{"compound": "amorphous In-Ga mixed oxide with a molar In-to-Ga ratio of 1:5", "system": "Ga atom (bonded to 4 O and 1 H; to 4 O without the defect; 1.81 Å from the defect) at an O vacancy holding two H (charge +2; as one H on metal and a hydroxyl; the missing O was bonded to 1 In and 2 Ga; nearest metals Ga at 1.8 Å, Ga at 1.9 Å, In at 2.3 Å, Ga at 3.1 Å and Ga at 3.3 Å)", "method": "HSE06 on r²SCAN geometries", "remark": "such values missed their lab check; a learned potential made the glass; the sign means little, as η is near 1", "gallium-71 quadrupolar coupling C_Q [MHz]": 11.0}
{"compound": "amorphous Ga-Zn mixed oxide with a molar Ga-to-Zn ratio of 5:1", "system": "Ga atom (bonded to 4 O; 3.69 Å from the defect) at an O vacancy (charge +2; the missing O was bonded to 3 Ga; nearest metals Ga at 1.8 Å, Ga at 2.0 Å, Ga at 2.4 Å, Ga at 3.2 Å and Ga at 3.2 Å)", "method": "HSE06 on r²SCAN geometries", "remark": "such values missed their lab check; a learned potential made the glass", "gallium-71 quadrupolar coupling C_Q [MHz]": 18.9}